DFT results

According to a calculation of effective masses (r2SCAN on HSE06's structure, without spin-orbit coupling), orthorhombic Be3MgS4 (space group Pmn21) has a DOS effective mass of electrons mde of 0.91 m0, a m*_DOS,h of 1.35 m0, a mean hole effective mass mh* of 1.16 m0, a minimum energy separation to the next conduction band for states near the CBM of 0.14 eV, an electron effective mass in the lightest direction of 0.37 m0 and an electron effective mass in the heaviest direction of 0.72 m0.
At the r2SCAN+rVV10, without spin-orbit coupling, at 300 K level, orthorhombic BeMgTe2 (space group Pna21) shows a DOS effective mass of electrons mde of 0.77 m0 and a m*_DOS,h of 0.90 m0.
At the r2SCAN, without spin-orbit coupling, at 300 K level, triclinic GaAgSi3H2Br3 (space group P-1) shows a DOS effective mass of electrons mde of 0.39 m0 and a m*_DOS,h of 1.53 m0.
According to r2SCAN+rVV10, without spin-orbit coupling, at 300 K, orthorhombic As2S5 (space group Fdd2) has a DOS effective mass of electrons mde of 1.87 m0 and a m*_DOS,h of 3.27 m0.
At the r2SCAN+rVV10 level, weberite-type NbGd3O7 (space group Cmcm) shows a DOS effective mass of electrons mde of 3.67 m0, a m*_DOS,h of 2.42 m0, a minimum energy separation to the next conduction band for states near the CBM of 0.00 eV, an electron effective mass in the lightest direction of 0.93 m0, an electron effective mass in the heaviest direction of 4.28 m0 and a splitting between the spin-up and spin-down conduction band minima of 0.00 eV.
At the r²SCAN level, NaLiTe (space group Pnma) shows a DOS effective mass of electrons mde of 0.24 m0, a m*_DOS,h of 1.29 m0, an average hole effective mass (r2SCAN) of 0.85 m0, a minimum energy separation to the next conduction band for states near the CBM of 0.61 eV, an electron effective mass in the lightest direction of 0.24 m0 and an electron effective mass in the heaviest direction of 0.24 m0.
According to r2SCAN+rVV10, hexagonal CdOHF (space group P63mc) has a DOS effective mass of electrons mde of 0.39 m0, a m*_DOS,h of 4.94 m0, a minimum energy separation to the next conduction band for states near the CBM of 2.21 eV, an electron effective mass in the lightest direction of 0.36 m0, an electron effective mass in the heaviest direction of 0.47 m0 and a splitting between the spin-up and spin-down conduction band minima of 0.00 eV.
According to r2SCAN+rVV10, rutile-type ZrO2 (space group P42/mnm) has a DOS effective mass of electrons mde of 2.36 m0, a m*_DOS,h of 1.92 m0, a minimum energy separation to the next conduction band for states near the CBM of 0.00 eV, an electron effective mass in the lightest direction of 0.84 m0, an electron effective mass in the heaviest direction of 1.06 m0 and a splitting between the spin-up and spin-down conduction band minima of 0.00 eV.
At the r²SCAN level, SrPbHfGeO6 (space group F-43m) shows a DOS effective mass of electrons mde of 1.02 m0, a m*_DOS,h of 6.75 m0, a minimum energy separation to the next conduction band for states near the CBM of 1.73 eV, an electron effective mass in the lightest direction of 0.39 m0, an electron effective mass in the heaviest direction of 0.39 m0 and a splitting between the spin-up and spin-down conduction band minima of 0.00 eV.
At the r2SCAN+rVV10 level, hexagonal VInI3 (space group P63/mmc) shows a DOS effective mass of electrons mde of 1.70 m0, a m*_DOS,h of 7.38 m0, a minimum energy separation to the next conduction band for states near the CBM of 0.00 eV, an electron effective mass in the lightest direction of 0.56 m0, an electron effective mass in the heaviest direction of 0.95 m0 and a splitting between the spin-up and spin-down conduction band minima of 0.00 eV.
At the r2SCAN+rVV10 level, monoclinic ScSbO4 (space group P2/c) shows a DOS effective mass of electrons mde of 0.47 m0, a m*_DOS,h of 1.79 m0, a minimum energy separation to the next conduction band for states near the CBM of 1.01 eV, an electron effective mass in the lightest direction of 0.45 m0, an electron effective mass in the heaviest direction of 0.52 m0 and a splitting between the spin-up and spin-down conduction band minima of 0.00 eV.
According to a calculation of effective masses (r2SCAN on HSE06's structure, without spin-orbit coupling), orthorhombic Al2GaN3 (space group Cmc21) has a DOS effective mass of electrons mde of 0.29 m0, a m*_DOS,h of 1.64 m0, a mean hole effective mass mh* of 1.14 m0, a minimum energy separation to the next conduction band for states near the CBM of 1.64 eV, an electron effective mass in the lightest direction of 0.29 m0 and an electron effective mass in the heaviest direction of 0.30 m0.
At the r²SCAN level, orthorhombic GaOCl (space group Pca21) shows a DOS effective mass of electrons mde of 0.47 m0, a m*_DOS,h of 4.30 m0, a minimum energy separation to the next conduction band for states near the CBM of 2.97 eV, an electron effective mass in the lightest direction of 0.38 m0, an electron effective mass in the heaviest direction of 0.66 m0 and a splitting between the spin-up and spin-down conduction band minima of 0.00 eV.
At the r²SCAN level, monoclinic ZnBa2As2S6 (space group P21) shows a DOS effective mass of electrons mde of 0.58 m0, a m*_DOS,h of 5.53 m0, a minimum energy separation to the next conduction band for states near the CBM of 0.39 eV, an electron effective mass in the lightest direction of 0.39 m0, an electron effective mass in the heaviest direction of 0.87 m0 and a splitting between the spin-up and spin-down conduction band minima of 0.00 eV.
At the r2SCAN+rVV10, without spin-orbit coupling, at 300 K level, orthorhombic As2S3 (space group Pmn21) shows a DOS effective mass of electrons mde of 1.44 m0 and a m*_DOS,h of 2.51 m0.
According to r²SCAN, KPbOF (space group F-43m) has a DOS effective mass of electrons mde of 2.36 m0, a m*_DOS,h of 34.87 m0, an average hole effective mass (r2SCAN) of 33.63 m0, a minimum energy separation to the next conduction band for states near the CBM of 0.58 eV, an electron effective mass in the lightest direction of 1.00 m0 and an electron effective mass in the heaviest direction of 1.00 m0.
At the r2SCAN+rVV10 level, monoclinic GaAsO4 (space group P2/c) shows a DOS effective mass of electrons mde of 0.26 m0, a m*_DOS,h of 11.20 m0, a minimum energy separation to the next conduction band for states near the CBM of 2.86 eV, an electron effective mass in the lightest direction of 0.24 m0, an electron effective mass in the heaviest direction of 0.29 m0 and a splitting between the spin-up and spin-down conduction band minima of 0.00 eV.
According to r²SCAN, triclinic GaO2H2F (space group P-1) has a DOS effective mass of electrons mde of 0.42 m0, a m*_DOS,h of 5.37 m0, a minimum energy separation to the next conduction band for states near the CBM of 2.39 eV, an electron effective mass in the lightest direction of 0.41 m0, an electron effective mass in the heaviest direction of 0.44 m0 and a splitting between the spin-up and spin-down conduction band minima of 0.00 eV.
At the r²SCAN level, orthorhombic ordered Ge0.7Si0.3O2 (space group Cmmm) shows a DOS effective mass of electrons mde of 0.33 m0, a m*_DOS,h of 1.38 m0, a minimum energy separation to the next conduction band for states near the CBM of 1.17 eV, an electron effective mass in the lightest direction of 0.30 m0, an electron effective mass in the heaviest direction of 0.36 m0 and a splitting between the spin-up and spin-down conduction band minima of 0.00 eV.
According to r2SCAN+rVV10, orthorhombic ordered Mg0.5Zn0.5O (space group Cmmm) has a DOS effective mass of electrons mde of 0.31 m0, a m*_DOS,h of 6.04 m0, a minimum energy separation to the next conduction band for states near the CBM of 3.90 eV, an electron effective mass in the lightest direction of 0.30 m0, an electron effective mass in the heaviest direction of 0.35 m0 and a splitting between the spin-up and spin-down conduction band minima of 0.00 eV.
At the r²SCAN level, orthorhombic BeSiN2 (space group Pmc21) shows a DOS effective mass of electrons mde of 0.77 m0, a m*_DOS,h of 3.07 m0, a minimum energy separation to the next conduction band for states near the CBM of 1.99 eV, an electron effective mass in the lightest direction of 0.35 m0, an electron effective mass in the heaviest direction of 0.60 m0 and a splitting between the spin-up and spin-down conduction band minima of 0.00 eV.
At the r2SCAN+rVV10 level, LiBaTeF (space group P4/nmm) shows a DOS effective mass of electrons mde of 0.52 m0, a m*_DOS,h of 3.76 m0, a minimum energy separation to the next conduction band for states near the CBM of 0.38 eV, an electron effective mass in the lightest direction of 0.47 m0, an electron effective mass in the heaviest direction of 0.73 m0 and a splitting between the spin-up and spin-down conduction band minima of 0.00 eV.
According to r2SCAN+rVV10, rhombohedral ordered In0.25Ga0.75BO3 (space group R-3) has a DOS effective mass of electrons mde of 0.57 m0, a m*_DOS,h of 16.33 m0, a minimum energy separation to the next conduction band for states near the CBM of 0.75 eV, an electron effective mass in the lightest direction of 0.44 m0, an electron effective mass in the heaviest direction of 0.99 m0 and a splitting between the spin-up and spin-down conduction band minima of 0.00 eV.
According to r2SCAN+rVV10, rhombohedral Ge5O25As6 (space group R-3) has a DOS effective mass of electrons mde of 0.48 m0, a m*_DOS,h of 6.41 m0, a minimum energy separation to the next conduction band for states near the CBM of 1.62 eV, an electron effective mass in the lightest direction of 0.47 m0, an electron effective mass in the heaviest direction of 0.52 m0 and a splitting between the spin-up and spin-down conduction band minima of 0.00 eV.
At the r2SCAN+rVV10 level, rhombohedral Nb4InTe4Se4 (space group R3m) shows a DOS effective mass of electrons mde of 5.90 m0, a m*_DOS,h of 7.08 m0, a minimum energy separation to the next conduction band for states near the CBM of 0.07 eV, an electron effective mass in the lightest direction of 5.10 m0, an electron effective mass in the heaviest direction of 6.29 m0 and a splitting between the spin-up and spin-down conduction band minima of 0.07 eV.
At the r2SCAN+rVV10 level, trigonal Dy3CdO2B2H8Br4F (space group P3) shows a DOS effective mass of electrons mde of 0.78 m0, a m*_DOS,h of 5.15 m0, a minimum energy separation to the next conduction band for states near the CBM of 0.12 eV, an electron effective mass in the lightest direction of 0.42 m0, a splitting between the spin-up and spin-down conduction band minima of 0.00 eV and an energy separation to the next conduction band at the CBM of 0.15 eV.
At the a calculation of effective masses (r2SCAN on HSE06's structure, without spin-orbit coupling) level, hexagonal SiC (space group P63) shows a DOS effective mass of electrons mde of 0.61 m0, a m*_DOS,h of 1.46 m0, a mean hole effective mass mh* of 1.10 m0, a minimum energy separation to the next conduction band for states near the CBM of 0.32 eV, an electron effective mass in the lightest direction of 0.28 m0 and an electron effective mass in the heaviest direction of 0.47 m0. Experiment gives SiC (6H, P63mc) a hole mass of 1 m_e. Experiment gives SiC (alpha, wurtzite, P63mc) an electron mass of 0.6 m_e (300 K).
According to r²SCAN, monoclinic Al2CuLiS4 (space group Pc) has a DOS effective mass of electrons mde of 0.30 m0, a m*_DOS,h of 8.03 m0, a minimum energy separation to the next conduction band for states near the CBM of 0.52 eV, an electron effective mass in the lightest direction of 0.25 m0, an electron effective mass in the heaviest direction of 0.35 m0 and a splitting between the spin-up and spin-down conduction band minima of 0.00 eV.
According to r2SCAN+rVV10, Na2SrTeI2 (space group P4/nmm) has a DOS effective mass of electrons mde of 0.69 m0, a m*_DOS,h of 1.60 m0, a minimum energy separation to the next conduction band for states near the CBM of 0.72 eV, an electron effective mass in the lightest direction of 0.26 m0, a splitting between the spin-up and spin-down conduction band minima of 0.00 eV and an energy separation to the next conduction band at the CBM of 0.73 eV.
According to r2SCAN, without spin-orbit coupling, at 300 K, Cs8Zn11GeS16 (space group P1) has a DOS effective mass of electrons mde of 0.84 m0 and a m*_DOS,h of 6.81 m0.
At the r2SCAN, without spin-orbit coupling, at 300 K level, orthorhombic perovskite NbKO3 shows a DOS effective mass of electrons mde of 0.61 m0 and a m*_DOS,h of 4.47 m0.
At the r2SCAN, without spin-orbit coupling, at 300 K level, orthorhombic EuB2O4 (space group Pccn) shows a DOS effective mass of electrons mde of 0.42 m0 and a m*_DOS,h of 23.13 m0.